Simulation summary

We ran HSE06 on a (1 0 0) slab of Pt8Ni intermetallic (I4/mmm) (thickness t = 4.1 Å) and found that its average DOS within approximately ±0.2 eV of the Fermi level is 0.625 states/eV per atom, its spin polarization near the Fermi level is -45.47 % and its largest atomic spin magnetic moment is 1.389 μB.
When a (0 0 1) slab of PtNiZn3 intermetallic (C2/c) (thickness t = 4.3 Å) is calculated with HSE12s+SOC (remark: doubtful), the average DOS within approximately ±0.2 eV of the Fermi level is 0.392 states/eV per atom.
We ran HISS on a (1 0 0) slab of TaPt2Pd intermetallic (Pmmn) (thickness t = 13.6 Å) and found that its average DOS within approximately ±0.2 eV of the Fermi level is 0.255 states/eV per atom.
We ran r²SCAN on a (0 1 0) slab of CaMg3Zn intermetallic (P2_1/m) (thickness t = 4.3 Å) (remark: doubtful) and found that its average DOS within approximately ±0.2 eV of the Fermi level is 0.690 states/eV per atom.
We ran r²SCAN on the (100) surface of Co3Ni8 (C2/m) (11.3 Å film) and found that its average DOS within approximately ±0.2 eV of the Fermi level is 0.971 states/eV per atom, its spin polarization near the Fermi level is -75.04 % and its largest atomic spin magnetic moment is 2.115 μB.
When a thin film exposing the (110) face of Hf2Au3 intermetallic (~7 Å thick, outermost Au replaced by Cu) is calculated with r²SCAN, the average DOS within approximately ±0.2 eV of the Fermi level is 0.585 states/eV per atom, the spin polarization near the Fermi level is 2.24 % and the largest atomic spin magnetic moment is 0.255 μB.
We ran PBEsol on a (0 1 0) slab of Y4CuIn intermetallic (P2_1/m) (thickness t = 10.4 Å) and found that its average DOS within approximately ±0.2 eV of the Fermi level is 1.267 states/eV per atom.
When Ta5Nb3 (P4/mmm) is calculated with r²SCAN, the average DOS within approximately ±0.2 eV of the Fermi level is 1.389 states/eV per atom.